With MACE-MPA-0 (machine-learned potential), we obtain for Ti2Co3Ir2Pt intermetallic [C2/m, #12] a G_VRH of 122.0 GPa, an E_VRH of 312.7 GPa, an ω_max(Γ) of the simulation cell of 264.8 cm⁻¹, a ΔH_mix relative to Ti2Co3Ir3 (R-3m) and Ti2Co3Pt3 (R-3m) of -0.709 meV/atom, an isotropic Poisson ratio (VRH) of 0.281 and a vL (polycrystal) of 5.531 km/s.

Calculations on neutral Te_i in La4AsTe7 [P-4m2, #115] (24-atom cell) with DFT (PBEsol) (remark: doubtful) yield a D(E) averaged from about 0.4 eV below to about 0.4 eV above EF of 0.332 states/eV per atom.

Calculations on Ga_Hg in HgGeSe [P3m1, #156] (16.7% Ga) with r2SCAN meta-GGA yield a D(E) averaged from about 0.4 eV below to about 0.4 eV above EF of 0.235 states/eV per atom.

Calculations on C4N2H12Br [P2_1/c, #14] with HSE06 hybrid DFT yield a computed band gap of 6.2 eV.

Calculations on a (110) surface slab of ScRu2Bi intermetallic (about 9 Å thick) with HSE06 hybrid DFT yield a workfunction of 4.0 eV.

With SOGGA, we obtain for Bi2SnO5 (bismuth tin oxide) [Cmc2_1, #36] (remark: doubtful: it includes the strain energy of another functional's geometry) an enthalpy of formation of -1.4 eV/atom.

Calculations on the (100) surface of paratellurite (TeO2) (9.7 Å film) with DFT-LDA yield a computed band gap of 2.9 eV. In the lab, bulk TeO2 (α, P41212) shows an optical gap of 3.75 eV.

With DFT (PBEsol), we obtain for the (010) surface of Fe5PtPdNi3 intermetallic [Amm2, #38] (7.2 Å film) a D(E) averaged from about 0.2 eV below to about 0.2 eV above EF of 1.024 states/eV per atom, a spin polarization around the Fermi energy of -60.61 % and a maximum local spin moment of 3.043 μB.

Calculations on a neutral Sn vacancy in ZnSn2 [Fm-3m] (24-atom cell) with vdW-DF-cx (remark: doubtful) yield a D(E) averaged from about 0.4 eV below to about 0.4 eV above EF of 0.428 states/eV per atom.

Calculations on AlSiO3 [P-31m, #162] with DFT (PBEsol) yield an average high-frequency dielectric constant of 3.145, a directionally averaged long-wavelength refractive index of 1.773 and a birefringence (ne − no) of 0.026.

With DFT (PBEsol), we obtain for Au2SeCl2 [P-1, #2] a G_VRH of 7.54 GPa, an E_VRH of 19.70 GPa, an isotropic Poisson ratio (VRH) of 0.305, a vL (polycrystal) of 1.876 km/s and a transverse sound velocity vt of the polycrystalline aggregate of 0.993 km/s.

Calculations on MnCuFeGe3 (manganese copper iron germanide) [Imma, #74] with r2SCAN meta-GGA yield a cell volume per atom of 15 Å³ per atom.

Calculations on Zr3ON [R3c] with MS1 (remark: doubtful: it includes the strain energy of another functional's geometry) yield an enthalpy of formation of -1.8 eV/atom.

With r2SCAN meta-GGA, we obtain for the (100) surface of ScSeS [P21] (14.7 Å film) (remark: doubtful: the cells may differ in a second way, such as a distortion that only some of them made, so their differences needn't come from the stated change) an ionization potential (IP) of 4.7 eV.

With HSE06 hybrid DFT, we obtain for the (010) surface of AgSnInSe3 (silver tin indium selenide) [Cmcm, #63] (13.4 Å film) an electron affinity of 3.6 eV.

Calculations on Pt2In3 intermetallic [P-3m1, #164] with DFT-LDA (remark: doubtful: it includes the strain energy of another functional's geometry) yield an enthalpy of formation of -0.4 eV/atom.

With OFR2, we obtain for Bi2O2Se [I4/mmm, #139] a computed maximum gap around the Fermi energy of 0.530 eV and a computed energy gap between occupied and unoccupied states of 0.530 eV.

Calculations on neutral Va_Zn in Ca3Ag7Zn2 intermetallic [C2/m, #12] (36-atom cell, from the pure elements) with optPBE-vdW (remark: doubtful: it includes the strain energy of another functional's geometry) yield a formation energy E_f of 0.5 eV.

Calculations on the (11-20) surface of CoPt2Pd intermetallic [R-3m, #166] (6.8 Å film) with WC yield a total magnetic moment per atom of 0.7 μB per atom.

With r2SCAN meta-GGA, we obtain for ordered Ta1.5Nb2.5N3 [Amm2, #38] a vL (polycrystal) of 6.761 km/s, a transverse sound velocity vt of the polycrystalline aggregate of 3.629 km/s and a ΘD (elastic) of 529.3 K.

With SG4, we obtain for NbRh intermetallic [P4/mmm, #123] a D(E) averaged from about 0.4 eV below to about 0.4 eV above EF of 0.881 states/eV per atom.

With r2SCAN meta-GGA, we obtain for neutral Co_Fe (site 1 of 6) in Fe14CoGe (iron cobalt germanide) [Cmmm, #65] (32-atom cell, from the pure elements) a formation energy E_f of -0.4 eV.

With HSE06 hybrid DFT, we obtain for the (001) surface of Ag2Cu intermetallic [Fmmm, #69] (16.4 Å film) (remark: doubtful: it includes the strain energy of another functional's geometry) a γ_surf of 0.8 J m-2.

With CAM-B3LYP, we obtain for neutral Va_P in Fr2GeP2 [Ibam, #72] (30-atom cell) a computed maximum gap around the Fermi energy of 3.294 eV, a computed energy gap between occupied and unoccupied states of 3.294 eV, a net spin magnetic moment per cell of 1 μB and a maximum local spin moment of 0.211 μB.